baddeleyite-type hafnium(IV) oxide, vacancy on the O sublattice adjacent to a substitutional F impurity at the O site, O sites with 4 Hf ligands, mean bond length 2.20 Å, and 3 Hf ligands, mean bond length 2.08 Å, net spin moment 0 μB when the charge is +1 and 1 μB when it is 0
functional: HSE06
remark: the host also self-traps holes; such values missed their lab check
emission linewidth at 0 K for hole capture by the 0 charge state: 0.47 eV